- zircon-type ZrSiO$_4$, interstitial Mn atom: DD-RSH-CAM (remark: a lower state may be missing; less sure for a partly filled d or f shell; this method missed its lab check) transition level ε(4+/3+) measured from the VBM 1.04 eV, transition level ε(4+/3+) measured down from the CBM 6.96 eV, transition level ε(3+/2+) measured from the VBM 2.43 eV, transition level ε(3+/2+) measured down from the CBM 5.56 eV, transition level ε(2+/+) measured from the VBM 5.70 eV, transition level ε(2+/+) measured down from the CBM 2.29 eV
- wurtzite GaN, F-on-N substitution paired with a Sn-on-Ga substitution, lowest-energy structure taken separately for each charge: DD-r2SCAN (remark: the pair may not be bound; its two charges lie on unlike sites or axes; not checked against measurements) transition level ε(3+/+) measured from the VBM 1.46 eV, dε(+3/+1)/dP, referenced to the VBM -11 meV/GPa, pressure dependence of the (+3/+1) level depth below E$_C$, d(E$_C$ − E$_T$)/dP 48 meV/GPa
- beta-Ga2O3 (space group C2/m), Zr on Ga's site next to a vacancy of Ga, on the Ga site with 4 O neighbours at a mean 1.84 Å and the Ga site with 6 O neighbours at a mean 2.00 Å, net spin 1 μB at charge -1 and 0 μB at charge -2, in a metastable form at charge -1 and -2: HISS (remark: one charge is never the lowest (negative U); this method missed its lab check) transition level ε(-/2-) measured from the VBM 2.78 eV, transition level ε(-/2-) measured down from the CBM 2.61 eV
- interstitial oxygen in amorphous indium gallium oxide (In:Ga = 2:1), where the defect of charge 0 is a peroxide species, first O coordinated to Ga at 2.07 Å and In at 2.31 and 2.55 Å, second to In at 2.14 and 2.19 Å: r²SCAN (remark: a learned potential made the glass; not checked against measurements, and a related check on crystals missed; one site in one model) transition level ε(0/2-) measured from the VBM 0.74 eV
- B20 RuSi, interstitial Ag atom: r2SCAN with HSE06 band edges (remark: an unsure finite-size correction; a lower state may be missing; the guest may have taken a host atom's site; spin-orbit coupling matters here, and is left out; less sure for a partly filled d or f shell; this method missed its lab check) transition level ε(+/-) measured from the VBM 0.58 eV, transition level ε(+/-) measured down from the CBM 0.16 eV
- m-ZrO$_2$, Pd-on-Zr substitution, μ$_{tot}$(q = +2) = 2 μB, μ$_{tot}$(q = +1) = 1 μB, q = +2 in a metastable atomic configuration: HISS (remark: the same atoms are lower as another defect; the host itself traps this carrier about as well; this method missed its lab check) transition level ε(2+/+) measured from the VBM 0.75 eV, transition level ε(2+/+) measured down from the CBM 5.39 eV
- sphalerite ZnSe, Pb-on-Zn substitution, net spin moment: 1 μB for charge +1, 0 μB for charge 0: HISS (remark: this method missed its lab check) transition level ε(+/0) measured from the VBM 1.12 eV, transition level ε(+/0) measured down from the CBM 1.75 eV
- C on Se's site beside a vacancy of Se in the same plane in free-standing monolayer 2H-MoSe2: dielectric-dependent range-separated hybrid r2SCAN (remark: such values missed their lab check) transition level ε(+/0) measured from the VBM 0.16 eV, transition level ε(+/0) measured down from the CBM 2.27 eV, vacuum-referenced (+1/0) charge transition level -5.82 eV, transition level ε(0/-) measured from the VBM 1.40 eV, transition level ε(0/-) measured down from the CBM 1.04 eV, vacuum-referenced (0/-1) charge transition level -4.59 eV
- ordered Mg$_{0.125}$Zn$_{0.875}$Se (space group F$\bar{4}$3m), Ni-on-Zn substitution, ordered alloy, 24g, Se×4 at 2.46 Å on average: r2SCAN with HSE06 band edges (remark: less sure for a partly filled d or f shell; the host's gap may be too narrow; this method missed its lab check) transition level ε(+/0) measured from the VBM 0.33 eV, transition level ε(+/0) measured down from the CBM 2.16 eV, transition level ε(0/-) measured from the VBM 1.90 eV, transition level ε(0/-) measured down from the CBM 0.59 eV
- ordered GeSe$_{0.25}$S$_{0.75}$ (space group P$\bar{1}$), interstitial P atom, ordered alloy: DD-RSH-CAM (remark: a lower state may be missing; may be too deep; a charge may not be stable; this method missed its lab check) transition level ε(3+/+) measured from the VBM 0.18 eV, transition level ε(3+/+) measured down from the CBM 1.39 eV, transition level ε(0/-) measured from the VBM 0.29 eV, transition level ε(0/-) measured down from the CBM 1.28 eV
- MgZnSe2 (space group P-4m2), Ni on Zn's site, an ordered alloy: HSE06 (remark: less sure for a partly filled d or f shell; the host's gap may be too narrow; this method missed its lab check) transition level ε(0/-) measured from the VBM 2.24 eV, transition level ε(0/-) measured down from the CBM 0.70 eV
- tetragonal SrTiO3 (space group I4/mcm), Ni on Ti's site, net spin 1 μB at charge -1 and 2 μB at charge -2: r²SCAN (remark: one charge is never the lowest (negative U); depends on the cell's size; may include a distortion of the host itself; this method missed its lab check) transition level ε(-/2-) measured from the VBM 0.74 eV, transition level ε(-/2-) measured down from the CBM 1.56 eV
- free-standing 2H-MoS$_2$ monolayer containing Al_Mo beside V_S: HSE06 (remark: such values missed their lab check) transition level ε(-/2-) measured from the VBM 2.43 eV, transition level ε(-/2-) measured down from the CBM -0.21 eV, vacuum-referenced (-1/-2) charge transition level -3.95 eV
- wurtzite AlN (space group P63mc), Mg on Al's site next to a vacancy of Al, net spin 3 μB at charge -1 and 2 μB at charge -2: HSE06 (remark: the spin is unsure; the pair isn't bound at some charges) transition level ε(-/2-) measured from the VBM 2.27 eV, transition level ε(-/2-) measured down from the CBM 3.32 eV
- α-Al$_2$O$_3$ (space group R$\bar{3}$c), S-on-O substitution: HSE06 (remark: an unsure finite-size correction; the host's gap may be too narrow) transition level ε(5+/4+) measured from the VBM 1.09 eV, transition level ε(5+/4+) measured down from the CBM 7.03 eV
- monoclinic HfO2 (space group P21/c), Nb on Hf's site next to a vacancy of O, in its lowest form at each charge: HSE06 (remark: not checked against measurements) transition level ε(0/-) measured from the VBM 4.61 eV, dε(0/-1)/dP, referenced to the VBM 18 meV/GPa, pressure dependence of the (0/-1) level depth below E$_C$, d(E$_C$ − E$_T$)/dP -18 meV/GPa